DFT results

Task: estimate the PBEsol result for Li$_{2}$CdSiSe$_{2}$STe (Cm, no. 8).
Answer: ΔE$_{f}$ -0.8 eV/atom

Task: estimate the PET-OMAD-S (machine-learned potential) result for In$_{2}$Ga$_{2}$AlSb$_{5}$ (I$\bar{4}$m2, no. 119).
Answer: ΔE$_{f}$ -0.1 eV/atom

Task: estimate the PET-MAD-S 1.6 (machine-learned potential) result for CuAlSTe (I2$_{1}$2$_{1}$2$_{1}$, no. 24).
Answer: ΔE$_{f}$ -0.7 eV/atom

Task: estimate the RPA@r2SCAN result for cubic Li$_{3}$Bi (remark: doubtful: it includes the strain energy of another functional's geometry).
Answer: ΔE$_{f}$ -0.6 eV/atom
When it is measured, the formation enthalpy is -232.3 kJ/mol.

Task: estimate the AM05 result for Cd$_{2}$HgSeTe$_{2}$ (Cm, no. 8) (remark: doubtful: it includes the strain energy of another functional's geometry).
Answer: ΔE$_{f}$ -0.4 eV/atom

Q: What does PET-OMAD-S (machine-learned potential) give for Mg$_{3}$Zn$_{5}$Ge$_{4}$ (P$\bar{4}$3m, no. 215)?
A: The ΔE$_{f}$ is -0.1 eV/atom.

Q: What does HSE06 give for HfNb$_{2}$C$_{2}$N (P3m1, no. 156) (remark: doubtful: it includes the strain energy of another functional's geometry)?
A: The ΔE$_{f}$ is -1.0 eV/atom.

Q: What does HSE06 give for MgCdSn2As4 (I-4)?
A: The ΔE$_{f}$ is -0.3 eV/atom.

Task: estimate the PBEsol result for KNaIn$_{2}$Br$_{4}$ (P2/m, no. 10).
Answer: ΔE$_{f}$ -1.2 eV/atom

Q: What does PBEsol give for MgScIrSn (F$\bar{4}$3m, no. 216)?
A: The ΔE$_{f}$ is -0.6 eV/atom.

Task: estimate the r2SCAN result for TaNb5AsSb5 (Imm2).
Answer: ΔE$_{f}$ -0.3 eV/atom

Task: estimate the MACE-MPA-0 (machine-learned potential) result for Sr$_{2}$BiSb$_{2}$ (Immm, no. 71).
Answer: ΔE$_{f}$ -0.8 eV/atom

Task: estimate the rev-vdW-DF2 result for In$_{5}$N$_{2}$As$_{3}$ (Imm2, no. 44) (remark: doubtful: it includes the strain energy of another functional's geometry).
Answer: ΔE$_{f}$ 0.0 eV/atom

Task: estimate the r2SCAN result for BaMg$_{2}$Zn$_{2}$ (I4/mmm, no. 139).
Answer: ΔE$_{f}$ -0.1 eV/atom

Q: What does HSE06 give for RuNiCuGa (F$\bar{4}$3m, no. 216)?
A: The ΔE$_{f}$ is -0.1 eV/atom.

Q: What does PBEsol give for LuCuGa (P63/mmc)?
A: The ΔE$_{f}$ is -0.5 eV/atom.

Q: What does SevenNet-l3i5 (machine-learned potential) give for YLuV$_{2}$Se$_{8}$ (I$\bar{4}$, no. 82)?
A: The ΔE$_{f}$ is -0.9 eV/atom.

Task: estimate the PBEsol result for TiMo$_{2}$Sb (Ama2, no. 40).
Answer: ΔE$_{f}$ -0.3 eV/atom

Task: estimate the rVV10 result for Pd$_{2}$Al (C2/m, no. 12) (remark: doubtful: it includes the strain energy of another functional's geometry).
Answer: ΔE$_{f}$ -0.7 eV/atom

Q: What does PBEsol give for Hf$_{4}$AlSiC$_{2}$ (P$\bar{6}$m2, no. 187)?
A: The ΔE$_{f}$ is -0.8 eV/atom.

Q: What does LDA give for Pb2AuI7 (P-1) (remark: doubtful: it includes the strain energy of another functional's geometry)?
A: The ΔE$_{f}$ is -0.7 eV/atom.

Task: estimate the PET-MAD-S 1.6 (machine-learned potential) result for InGaF$_{6}$ (R$\bar{3}$, no. 148).
Answer: ΔE$_{f}$ -2.9 eV/atom

Task: estimate the LDA result for KNO3 (R3m).
Answer: ΔE$_{f}$ -1.4 eV/atom
When KNO3 (niter, Pnma) is measured, the formation enthalpy is -494.5 kJ/mol (298 K).

Task: estimate the PBEsol result for Ca$_{4}$Zr$_{3}$PbO$_{12}$ (Im$\bar{3}$m, no. 229).
Answer: ΔE$_{f}$ -2.8 eV/atom

Q: What does rMS-RPBEl give for ZrNb$_{2}$CN$_{2}$ (I4mm, no. 107) (remark: doubtful: it includes the strain energy of another functional's geometry)?
A: The ΔE$_{f}$ is -1.0 eV/atom.

Q: What does HSE06 give for WCoPt (Imm2, no. 44)?
A: The ΔE$_{f}$ is 0.1 eV/atom.

Task: estimate the AM05 result for Sr$_{2}$Sn$_{4}$TeS$_{5}$ (C2, no. 5).
Answer: ΔE$_{f}$ -0.9 eV/atom

Q: What does LDA give for Cu$_{2}$Ag$_{3}$ (Immm, no. 71)?
A: The ΔE$_{f}$ is 0.1 eV/atom.

Q: What does r2SCAN give for Y$_{2}$Ru$_{3}$Pt (R$\bar{3}$m, no. 166)?
A: The ΔE$_{f}$ is -0.6 eV/atom.

Task: estimate the PET-OMat-S (machine-learned potential) result for SbAu$_{3}$ (Pmmn, no. 59).
Answer: ΔE$_{f}$ 0.0 eV/atom

Q: What does PBEsol give for BeMgGe2As4 (I-42m)?
A: The ΔE$_{f}$ is -0.1 eV/atom.

Task: estimate the BEEF-vdW result for MgNb$_{2}$B$_{6}$ (P6/mmm, no. 191).
Answer: ΔE$_{f}$ -0.6 eV/atom